DFT results

We ran r²SCAN+rVV10 on intralayer interstitial Mo in free-standing monolayer WSe2 (2H phase) (remark: the same atoms are lower as another defect; not checked against measurements) and found that its binding energy of the free neutral atom to the sheet (positive if bound) is 0.83 eV.
When an O atom (bonded to 2 In and 1 Zn; 2.51 Å from the defect) at an O vacancy (charge +2; the missing O was bonded to 3 In; nearest metals In at 2.3 Å, In at 2.5 Å, In at 3.0 Å, In at 3.2 Å and In at 3.3 Å) in amorphous InGaZnO_x (In/Ga/Zn molar ratio 5/1/6) is calculated with HSE06 on r²SCAN geometries (remark: such values missed their lab check; a learned potential made the glass; includes a lasting rearrangement of the glass), the ¹⁷O NMR quadrupolar coupling parameter C_Q is 5.79 MHz.
When a C atom (bonded to 2 H, O and C) of intact adsorbed EtOH on bare Cu(100) (coverage 0.99 per nm²) is calculated with r²SCAN on r²SCAN+rVV10 geometries, the initial-state Bader charge of C (no core hole) is 0.44 e, the Bader charge of C with the core hole (hole charge included) is -0.64 e and the ΔN_Bader of the adsorbate (core-hole state minus ground state, overestimates charge transfer) is 0.39.
When a two-atom system of uncharged W and Re in free space (lowest state found, impact parameter b = 0, vs. Ecm) is calculated with scalar-relativistic Hartree-Fock (remark: not checked against measurements; lacks spin-orbit coupling, which matters here), the distance of closest approach r0 at E = 3 eV is 1.980 angstrom, the distance of closest approach r0 at E = 10 eV is 1.691 angstrom, the distance of closest approach r0 at E = 30 eV is 1.448 angstrom and the distance of closest approach r0 at E = 100 eV is 1.201 angstrom.
When HfCl4 adsorbed on a full inhibitor layer of butanal (bound by butanal → C4H7O* + ½ H2; 5.9 per nm²) on Mo(110) (clean surface) (A = 1.54 nm² per cell) is calculated with transition-state theory on r²SCAN+rVV10 (remark: not checked against measurements; with estimated vibrations), the molecular desorption activation energy from the local Arrhenius slope at 250 °C is 0.39 eV, the log10 of the pre-exponential factor for molecular desorption in s⁻¹ at 250 °C is 16.5, the log10 of the molecular desorption rate constant in s⁻¹ at 150 °C is 11.8 and the log10 of the molecular desorption rate constant in s⁻¹ at 250 °C is 12.7.
We ran HSE06-D3(BJ)//r²SCAN+rVV10 on the reaction SiH2Cl* → SiH2* + Cl* (decomposition of an adsorbed fragment; the group's Cl moves to a surface Ge atom that is three or more bonds from its site, and its Si atom bonds to a surface Ge atom that is two bonds from its site) at the two atoms of one dimer (Ge-SiH2Cl and Ge-Cl) on otherwise bare Ge(001)-(2×1) (A = 2.56 nm² per surface cell) (remark: not checked against measurements) and found that its reaction energy to the product, at the best site found is 0.03 eV.
When an added F atom (bonded to 1 Si at 1.63 Å and 1 Al at 2.02 Å with an angle of 121°; 0.3 Å into the amorphous Al2O3 from the interface) at an O vacancy with added F (charge +1; 0.3 Å into the amorphous Al2O3 from the interface) in a stack of a-Al2O3/a-SiO2 stack is calculated with PBEsol ΔSCF on HSE06 geometries (remark: atoms' shifts narrowly missed their lab check; one small model of the interface; includes a wider rearrangement of the stack), the F 1s BE vs. amorphous Al2O3 VBM (calibrated to one measured line) is 686.66 eV.
We ran harmonic transition-state theory on r²SCAN+rVV10//rev-vdW-DF2 on splitting of SiCl2CH3* into co-products CH3* and SiCl2* on the (111) face of iridium (remark: the same calculation in rev-vdW-DF2 missed its lab check on barriers) and found that its log₁₀ of the forward rate constant kf (s⁻¹) at 200 °C is 6.4, its log₁₀ of the forward rate constant kf (s⁻¹) at 300 °C is 7.4, its log₁₀ of the forward rate constant kf (s⁻¹) at 400 °C is 8.1 and its log10 of the reverse rate constant in s⁻¹ at 300 °C, per site at unit coverages is 4.7.
We ran r²SCAN+rVV10 on La-substituted wurtzite Al0.83Sc0.17N (16.7% cation-site substitution) (fully relaxed Al32Sc8La8N48 supercell, one special quasi-random structure) and found that its calculated density is 4.173 g/cm^3, its effective polar phonon frequency for E ⊥ c is 494 1/cm and its ω_eff,∥ of the polar phonons (∥ c) is 437 1/cm.
When hydrolytic Si–O bond scission of Si(OH)F2-OH by H3O⁺ in aqueous acid (plus 3 explicit H2O, etchant conc. 1 M, proceeding associatively) is calculated with ωB97M-V/SMD//B3LYP-D4 (remark: this method missed its lab check; probably too high, as the hydronium must stay beside the bond), the Gibbs free energy of activation ΔG‡ at 25 °C for the greatest climb from the reactants or any previously reached minimum is 58.2 kJ/mol, the log10 of the reaction rate per bond in 1/s from the Eyring equation at 25 °C with 1 M etchant is 2.6 and the Eyring log(k2/M⁻¹ s⁻¹) per bond at 25 °C and infinite dilution is 2.6.
When Pca21 Y:HfO2 (6.25% Y on the cation sublattice, 1.56% compensating V_O on the O sublattice, dopants filling adjacent (001) cation planes in sequence) (σ = 0, Hf30Y2O63 simulation cell, monodomain, direction 1 = longest axis, direction 3 = +P defined from the fluorite structure) is calculated with HSE06 (remark: not checked against measurements), the C11 is 367 GPa, the C22 is 406 GPa, the C33 is 399 GPa, the C23 is 131 GPa, the C13 is 106 GPa and the C12 is 143 GPa.
We ran ωB97M(2)//PBE0-D3(BJ) on the gas-phase reaction BCl2(OH) → BCl(OH) + Cl (remark: not checked against measurements) and found that its reaction enthalpy for bond cleavage at 298 K is 503.1 kJ/mol.
When polar orthorhombic (Pca21) ZrO2 with Ti on 18.8% of the cation sites (stress-free, one quasi-random Zr26Ti6O64 cell, uniform polarization reversal through the tetragonal structure) is calculated with r²SCAN+rVV10, the mean anion displacement relative to the cations is 0.514 angstrom and the effective charge per anion over the polarisation reversal path is -1.97 e.
When an O atom (bonded to 4 In at 2.13 to 2.34 Å) in amorphous In2O3 (defect-free, quenched sample 1) is calculated with r²SCAN (remark: such values missed their lab check; a learned potential made the glass), the ¹⁷O NMR quadrupolar coupling parameter C_Q is -2.07 MHz and the electric-field-gradient (EFG) asymmetry η is 0.82.
When Ba substituting for Hf (BaHf) in monoclinic hafnium(IV) oxide (P21/c) (total magnetization (μB): 0 for q = 0, 1 for q = -1) is calculated with r²SCAN (remark: one charge is never the lowest (negative U); from an extrapolated curve; such values missed their lab check), the energy released on relaxing charge state 0 from the equilibrium geometry of charge state -1 to its own is 1.98 eV and the HR factor, q = 0, starting at the q = -1 geometry is 46.
When an O vacancy close to the interface between Al2O3 and 4H-SiC(0001) (5.4 Å into the amorphous Al2O3 from interface 1, the Si face, (0001), of 4H-SiC against Al2O3, at a site bonded to 3 Al, Fermi level at the VBM of 4H-SiC, against O2 molecules) is calculated with r²SCAN (remark: one site in one model; includes a wider rearrangement of the stack; a lower structure may be missing; not checked against measurements), the ΔHf (q = +2) is 7.43 eV.
When the gas-phase reaction CH2CCHC(CH2)OH → CH2CCCCH2 + H2O is calculated with transition-state theory on CCSD(T)//PBE0-D3(BJ) with Lindemann falloff (remark: the same calculation in ωB97M-V missed its lab check on main-group rates), the log10 k (s⁻¹) at 300 °C in 100 Pa N2 is -16.2.
When polar orthorhombic (Pca21) HfO2 with Gd on 6.25% of the cation sites and Nb on 6.25% of the cation sites (stress-free, one quasi-random Hf28Gd2Nb2O64 cell) is calculated with r²SCAN+rVV10, the mean Z* of Gd is 4.05 e, the mean Z* of Hf is 5.23 e, the mean Z* of Nb is 6.17 e and the mean Z* of O is -2.61 e.
When the reaction Si-N + HF → Si-F + H-N of one molecule with one Si-N bond in amorphous Si3N4 (at one 1.66 Å bond picked for a low transition state, with the attacked Si bonded to 4 N, and the leaving N to 3 Si at angles of 113° and 121° to the bond) is calculated with transition-state theory on r²SCAN+rVV10 (remark: not checked against measurements; a learned potential made the glass; may be several orders of magnitude too high; the attacked bond doesn't fully break; no tunnelling or back reaction), the decadic logarithm of the rate coefficient in s⁻¹ for a molecule in the site neighbouring the bond at 25 °C is 8.4 and the base-10 logarithm of the per-bond reaction rate in s⁻¹ under equilibrium with the gas phase (p = 1 bar, T = 25 °C) is 8.4.
We ran scalar-relativistic PBE0 on an isolated pair of neutral H and Pb atoms (lowest electronic state found, relative to the separate atoms) (remark: not checked against measurements; lacks spin-orbit coupling, which matters here) and found that its interatomic potential at 0.45 Å is 199.5 eV, its interatomic potential at 0.5 Å is 147.1 eV, its interatomic potential at 0.6 Å is 83.62 eV, its interatomic potential at 0.7 Å is 49.92 eV, its interatomic potential at 0.8 Å is 30.72 eV and its interatomic potential at 0.9 Å is 18.86 eV.
We ran transition-state theory on r²SCAN+rVV10 on the reaction O-[C3H9Si]* + HfCl4 → O-HfCl3* + [C3H9Si]Cl at a full inhibitor layer of (dimethylamino)trimethylsilane (bound by SiMe3(NMe2) + H* → SiC3H9* + C2H7N; 2.7 per nm²), less one molecule per cell, on amorphous MoO3 with 4.1 OH per nm² (a model of molybdenum's native oxide) (1.46 nm² cell, gas at 10 Pa) (remark: not checked against measurements; one patch of a glass that a learned potential made; with estimated vibrations) and found that its log10(r_net / s⁻¹) per site at 150 °C, competing reactions neglected is -9.3, its log10(r_net / s⁻¹) per site at 250 °C, competing reactions neglected is -7.0 and its log10(r_net / s⁻¹) per site at 350 °C, competing reactions neglected is -5.9.
When an ordered alloy with P on 1 of 4 As sites in gallium monoarsenide (F-43m) (modeled as electrically neutral Ga4As3P in a P-43m cell) is calculated with r²SCAN, the average cell edge a reduced to the host unit cell is 5.615 angstrom and the (V_alloy − V_host) per P atom is -5.3 Å3.
We ran r²SCAN on one N atom replacing one O atom in a-InGaZnO4 cooled at a rate of 3 K ps⁻¹ (O site originally coordinated by Ga (1.82 Å), Zn (1.91 Å) and In (2.07 Å)) (remark: a learned potential made the glass; not checked against measurements, and a related check on crystals missed; a single hole may be bound too weakly; one site in one model) and found that its (+/0) CTL below the CBM is 0.86 eV and its (+/0) CTL above the VBM is 0.58 eV.
When the gas-phase insertion WH2Cp2 + SiH2 → WH(SiH3)Cp2 is calculated with ωB97X-D3(BJ), the reacting W-H bond length in reactant 1 is 1.70 angstrom, the W-H Mayer BO (reacting bond, reactant 1) is 0.90 and the W Hirshfeld charge (first reactant) is 0.17 e.
When Sn substituting for Ti (SnTi) in anatase titanium(IV) oxide (Δμi = 0 for all elements, relative to the elemental phases) is calculated with r²SCAN with HSE06 band edges (remark: not checked against measurements), the defect formation energy at mid-gap is 4.96 eV and the favored charge state for the Fermi level at the gap center is 0.00 e.
When the (100) facet of CoSi, Co/Si-terminated, with adsorbed SiH (in-plane cell area 1.17 nm²) is calculated with RPBE//rev-vdW-DF2 (remark: not checked against measurements), the average formation energy per adsorbed species at 0.9 per square nanometre, relative to SiH4 and H2 in the gas phase is -0.12 eV, the average formation energy per adsorbed species at 2.6 per square nanometre, relative to SiH4 and H2 in the gas phase is -0.43 eV, the average formation energy per adsorbed species at 5.1 per square nanometre, relative to SiH4 and H2 in the gas phase is -0.42 eV, the average formation energy per adsorbed species at 7.7 per square nanometre, relative to SiH4 and H2 in the gas phase is -0.38 eV, the average formation energy per adsorbed species at 10.2 per square nanometre, relative to SiH4 and H2 in the gas phase is -0.28 eV and the average formation energy per adsorbed species at 12.8 per square nanometre, relative to SiH4 and H2 in the gas phase is -0.12 eV.
When amorphous Al3O3N with one added Ru atom (charge q = +4, EF − E_VBM = Eg/2, mean of the per-cell minimum-energy sites) is calculated with DD-PBE0 on r²SCAN geometries (remark: not checked against measurements; a learned potential made the glass), the solution energy relative to a free Ru atom is 0.27 eV.
We ran RPBE//rev-vdW-DF2 on Rh(cyclo[CH2CH2CHCHCH2CHCHCH])Cp adsorbed on Rh(111) (remark: the same calculation in rev-vdW-DF2 missed its lab check; a bond is so stretched that an adsorbate may be little more than its pieces) and found that its ΔEf (vs. Rh(s), CH4(g), H2(g)) is 16.13 eV.
When a free-standing (11-20) film of 7 cation layers cut from wurtzite (P63mc) GaN (bare) is calculated with r²SCAN+rVV10 (remark: not checked against measurements), the surface stress fxx (x along the 5.19 Å cell edge, tensile > 0) is -0.81 N/m, the in-plane surface stress normal to the 5.19 Å lattice vector (positive = tensile) is -0.71 N/m and the magnitude of the surface shear stress along the 5.19 Å cell edge is 0.00 N/m.
We ran HISS on Rh substituting for Al (RhAl) in α-aluminum(III) oxide (R-3c) (total magnetization (μB): 1 for q = -1, 2 for q = -2) and found that its ΔQ (-1/-2) is 2.00 amu^½ Å and its max. atomic displacement, -1/-2 is 0.16 angstrom.
We ran DD-PBE0 on N_O in amorphous In-Ga-Zn-O (In:Ga:Zn = 1:1:4) (at the oxygen site with four zinc nearest neighbours at 1.94, 1.99, 2.01 and 2.02 Å prior to defect formation) (remark: a learned potential made the glass; not checked against measurements, and a related check on crystals missed; a single hole may be bound too weakly; one site in one model; may include the glass's own relaxation; includes a lasting rearrangement of the glass) and found that its effective electron–electron correlation energy U is 0.00 eV.
We ran LAK on r²SCAN geometries on hexagonal ZnO (P63mc) with Al substituting for 6.25% of the Zn atoms (2.6×10²¹ cm⁻³) (neutral dopants in a periodic supercell, undoped r2SCAN lattice parameters, without SOC) (remark: the same calculation in HSE06 missed its lab check) and found that its Fermi level position with respect to the valence band edge (EF − Ev) is 3.097 eV, its doping-induced increase in optical bandgap is 1.860 eV, its electron optical effective mass is 0.587 m0 and its ħω_p is 2.49 eV.